Formula, Space group, measured, Theory, Remark, Result
AgBaHoTe₃, Cmcm, -, PBE, 4f levels left out, calculated Eg^dir 1.05 eV
RaVN₂F₄, I4̄m2, -, HSE06, -, calculated Eg^dir 2.11 eV; ρ 4.91 g/cm^3
Ca₂MgSi₂O₇, P1̄, "Ca2MgSi2O7 (akermanite, P-421m): density = 2.94 g/cm³ (mineral specific gravity)", HSE06, -, calculated Eg^dir 6.79 eV; ρ 3.15 g/cm^3
FeOsO₄, P2₁/c, -, r2SCAN+U, -, calculated Eg^dir 0.38 eV